HSE06 on r2SCAN geometries predicts that an O atom (bonded to 3 Ga; to 3 Ga and 1 Zn without the defect; 2.78 Å from the defect) at an O vacancy holding two H (charge +2; as one H on metal and a hydroxyl; the missing O was bonded to 2 Ga and 1 Zn; nearest metals Zn at 1.7 Å, Ga at 1.8 Å, Ga at 3.1 Å, Ga at 3.3 Å and Ga at 3.3 Å) in amorphous Ga-Zn oxide (Ga:Zn = 2:1) (remark: such values missed their lab check; a learned potential made the glass; includes a lasting rearrangement of the glass) has a ¹⁷O QCC (C_Q) of 5.54 MHz.
one-shot HSE06 on r2SCAN+rVV10 orbitals and geometries predicts that a free-standing (001) slab of monoclinic (P21/c) Hf0.5Zr0.5O2 with 6 cation layers (Hf and Zr in alternate planes, 2×1 cell, bare, doped with 1 Ti for Hf per 53 Å² cell, dopants in the middle layers) (remark: not checked against measurements) has a ΔE_sol (host + rutile TiO2 → doped host + monoclinic HfO2) of 0.286 eV per Ti.
r2SCAN+rVV10 predicts that the etch step SF4(g) → 2 F (each on 1 In) + SF2 (on 1 P) (SF4 breaking its S-F bond) on bare InP(110) (1.47 nm² cell) (remark: the saddle may be that of another motion) has a ΔE_ZPE for the forward barrier, taken from the beginning of the path of -0.02 eV and a ZPE correction to ETS (referenced to separated reactants) of -0.02 eV.
r2SCAN on PBEsol geometries gives randomly placed interstitial O atoms in Ni2Al3 (P-3m1) (3.0 per 100 lattice sites, begun near sites of Ni, with those atoms pushed between the sites instead) (remark: not fully relaxed) an approximate Al share of the projected DOS at the Fermi level of 14 %, an approximate Ni share of the projected DOS at the Fermi level of 84 % and an approximate O share of the projected DOS at the Fermi level of 1 %.
LAK on r2SCAN geometries predicts that the 24 In atoms in a-In–Ga–Zn–O with cation ratio In:Ga:Zn = 2:1:3 (quenched, defect-free, sample ID 7) (remark: such values missed their lab check, which had only other elements; a learned potential made the glass) has a mean absolute C_Q(¹¹⁵In) (all sites) of 205 MHz, a mean absolute ¹¹⁵In quadrupolar coupling constant C_Q over the 13 sites coordinated by 5 O atoms of 222 MHz and a mean absolute ¹¹⁵In quadrupolar coupling constant C_Q over the 11 sites coordinated by 6 O atoms of 185 MHz.
r2SCAN+rVV10 gives the reaction H2 → H* + H* (dissociative adsorption) on bare Au(111) (1.16 nm² cell) (remark: this method missed its lab check on barriers) an activation barrier relative to the adsorbed state of 0.84 eV, an apparent barrier referenced to separated reactants of 0.79 eV, a reverse activation energy of 0.64 eV and an energetic span of the reaction path (largest rise from any state to a later one) of 0.84 eV.
RPBE ΔSCF on r2SCAN+rVV10 geometries predicts that a C atom (bonded to 3 H and Si; one of 5 alike) of intact adsorbed SiMe3(NHSiMe3) on adsorbate-free Ta(110) (at a coverage of 0.81/nm²) (remark: its lab check passed, but had no case like this; the hole is probably overscreened in this small cell; a charge-transfer final state, so the main line may lie higher) has a C 1s BE (vs. EF, one-point calibration to experiment) of 285.16 eV.
optB88-vdW//rev-vdW-DF2 predicts that the reaction N2O* → N2* + O* on Mo(110) precovered with 2.3 (Cp) per nm² (1.75 nm² cell) (remark: the same calculation in rev-vdW-DF2 missed its lab check on clean surfaces' barriers) has an Ea,rev (from separately adsorbed products) of 2.92 eV and a transition-state energy relative to the gas-phase reactant of -3.33 eV.